Simulation summary

silicon-I, substitutional Te dopant by r²SCAN → (2+/+) charge transition level above the VBM 0.40 eV, (+/0) charge transition level above the VBM 0.68 eV; vs experimental value: Si (Fd-3m): defect level above the valence band = 0.73 eV (for Te, double donor, Te+/Te2+ (A-center), optical threshold, approximate, photo-ESR), defect level below the conduction band = 0.19 eV (for Te, deep donor, Te-implanted, pulsed ruby laser annealed, temperature-dependent Hall)